Computed values

Calculations on Bi2CaNbO8 (Cmmm) with r²SCAN yield an ε_2 at 3 eV excluding the intraband (Drude) term of 4.4 and an ε_2 at 5 eV excluding the intraband (Drude) term of 6.5.